{"compound": "CoNiAl2 intermetallic", "space_group": "P4/mmm", "method": "LDA", "mean atomic volume [Å^3/atom]": 11.1}
{"compound": "ordered CdSe0.5S0.5", "space_group": "P-4m2", "method": "PBEsol", "CBM effective mass [m_0]": 0.08}
{"compound": "cadmium tin selenide (CdSnSe2)", "space_group": "P-6m2", "method": "PBEsol", "mean atomic volume [Å^3/atom]": 29.4}
{"compound": "potassium sodium oxide (KNaO)", "space_group": "F-43m", "method": "PBEsol", "mean atomic volume [Å^3/atom]": 18.0}